beta-Sn, (100) surface plane, thickness t = 11.9 Å | SevenNet-l3i5 (machine-learned potential) | specific surface energy: 0.29 J/m2 [observed: Sn (I41/amd): mean surface energy = 0.685 J/m² (in Sn vapour, wire stretching)]
FePTe3, sheet | SCAN | conduction band minimum below the vacuum level: 4.81 eV